DFT results

At the rVV10 level, a sheet of orthorhombic CuGeO3 (Pmma) (1 layer) (remark: not the ground state) shows an electron affinity (EA) of 6.11 eV.
At the r2SCAN meta-GGA level, the (0001) SrAg₂S₂ surface (P3̄m1, #164) (6.9 Å film) shows an electron affinity (EA) of 3.22 eV.
According to HISS, the (100) surface of B5P2AsSb2 (C2) (15.3 Å film) has an electron affinity (EA) of 4.28 eV.
At the r2SCAN+rVV10 level, the (100) K₃NiO₂ surface (P4₂/mnm, #136) (9.0 Å film) shows an electron affinity (EA) of 1.69 eV.
At the DFT (PBEsol) level, the (110) surface of CaY2Se4 (Imma) (5.8 Å film) shows an electron affinity (EA) of 3.42 eV.
At the HSE06 hybrid DFT level, the (001) Na₂ThAg₂Se₄ surface (C2/m, #12) (13.9 Å film) shows an electron affinity (EA) of 2.26 eV.
At the HSE06 hybrid DFT level, the (010) CaO₂ surface (Pna2₁, #33) (5.4 Å film) shows an electron affinity (EA) of 1.14 eV.
At the r2SCAN meta-GGA level, the (112̄0) CdGaAsS surface (R3m, #160) (16.2 Å film) shows an electron affinity (EA) of 4.05 eV.
According to HSE06 hybrid DFT, the (100) InGa₂As₂Sb surface (I4̄m2, #119) (4.2 Å film) has an electron affinity (EA) of 3.80 eV.
At the optPBE-vdW level, a sheet of SiSbTe3 (R-3) (1 layer) shows an electron affinity (EA) of 4.17 eV.
At the r2SCAN+rVV10 level, a free-standing 2D crystal of MgMn₂O₈ (P3̄m1, #164) (3 layers) shows an electron affinity (EA) of 6.83 eV.
According to MS-PBEl, the (11-20) surface of Na2CdSTe (P3m1) (4.6 Å film) has an electron affinity (EA) of 2.03 eV.
According to HSE06 hybrid DFT, the (010) Rb₂CuVS₄ surface (Fddd, #70) (9.9 Å film) has an electron affinity (EA) of 3.47 eV.
According to PBEsol+D3(BJ), the (100) surface of SrLaAgSe3 (P21/m) (15.3 Å film) has an electron affinity (EA) of 4.02 eV.
According to DFT-LDA, the (100) RbNa₂AuO₂ surface (Pnnm, #58) (11.2 Å film) has an electron affinity (EA) of 2.31 eV.
At the r2SCAN meta-GGA level, the (001) Al₂GeO₅ surface (Cmcm, #63) (14.2 Å film) shows an electron affinity (EA) of 4.36 eV.